Computed values

crystal; system; method; remark; result
bare Co(0001); "C atom (in C2H6Ga; bonded to 3 H and Ga; one of 2 alike) of the adsorbed product of the step GaMe3 → GaMe2* + Me*, coverage 1.19 per nm²"; r2SCAN ΔSCF on r2SCAN+rVV10 geometries; "its lab check passed, but had no case like this; the product may have lower forms"; core-level C 1s binding energy (from the Fermi level, calibrated to one measured line) 283.17 eV
the reaction NiCl2* → NiCl* + Cl* on Ni/Si-terminated NiSi(010) (axes b < a < c); -; RPBE//rev-vdW-DF2; "the saddle has no imaginary mode on a rigid slab; it probably has a faster way to split"; "activation barrier from the adsorbed reactant 0.02 eV; energy of the transition state relative to the gas-phase reactant -2.66 eV"
AlBrCl* → AlCl* + Br* on the Al-terminated D0₂₃ ZrAl₃(110) surface; -; harmonic transition-state theory on r2SCAN+rVV10//rev-vdW-DF2; the same calculation in rev-vdW-DF2 missed its lab check on barriers; "log10 of the forward rate constant in s⁻¹ (200 °C) 10.3; log10 of the forward rate constant in s⁻¹ (300 °C) 10.7; log10 of the forward rate constant in s⁻¹ (400 °C) 11.0; log10 of the backward rate constant in s⁻¹ (300 °C, per site at unit coverages) 10.3"
an extra Ti atom in amorphous Al2O3; charge 0, mean over cells' lowest sites; DD-PBE0 on r2SCAN geometries; "not checked against measurements; a learned potential made the glass; charge or spin leaves the guest in some cells"; solution energy (against a free Ti atom) -2.32 eV
amorphous In-Zn mixed oxide with a molar In-to-Zn ratio of 1:3; "O atom (neighbours Zn at 1.89 Å (which has 3 O), Zn at 2.07 Å (4 O), In at 2.17 Å (6 O), In at 2.26 Å (5 O); 2.56 Å from the defect) at an O vacancy (charge +2; the missing O was bonded to 1 In and 3 Zn; nearest metals Zn at 2.2 Å, Zn at 2.2 Å, In at 2.6 Å, Zn at 2.6 Å and Zn at 3.5 Å), broadening of 1 eV, energy axis shifted so the ZnO peak matches experiment"; r2SCAN with a full core hole; "such values missed their lab check; a learned potential made the glass"; "onset of the O K-edge absorption (where the cross-section reaches 0.25 Mb) 531.64 eV; centroid of the O K-edge absorption (over 528 to 548 eV) 538.32 eV; peak energy of the O K-edge absorption (1st of 3 peaks) 533.4 eV; peak energy of the O K-edge absorption (2nd of 3 peaks) 538.2 eV; peak energy of the O K-edge absorption (3rd of 3 peaks) 543.9 eV"
hydroxylated α-cristobalite SiO₂(101) (single silanols, 4.9 OH/nm²); band of the O-H stretch of OH bonded to Si (one mode per cell) at the reacting site before the step Mg-O-H* + HfCl4 → Mg-O-HfCl3* + HCl (earlier: MgCp2 binds at O-H and loses Cp as CpH, then H2O replaces the grafted group's Cp with OH, releasing CpH), in-plane cell area of 1.6 nm²; DFT-PBEsol; "not checked against measurements; other bonds also changed, which the equation doesn't show; rough, from few k-points"; infrared intensity (per cell, summed over both in-plane directions) 310 km/mol
migration of Si atoms along the symmetric Σ7 [1̄11] tilt grain boundary on the (321) plane in fcc Ir; -; DFT-PBEsol; the same calculation in r2SCAN missed its lab check; "activation energy including any defect formation (along [-111]) 2.52 eV; activation energy including any defect formation (along [1-45]) 2.67 eV; activation energy in the easiest direction minus the bulk's -1.09 eV; activation energy in the easiest direction minus the bulk's, plus the segregation energy -2.04 eV"
gas-phase proton-transfer reaction W(CH₃O)F₅ + CH₃OH → W(CH₃O)₂F₄ + HF; -; ωB97M-V//ωB97X-D3(BJ); this method missed its lab check on activation energies; activation enthalpy at 298 K (from separated reactants, singlet path) 49.4 kJ/mol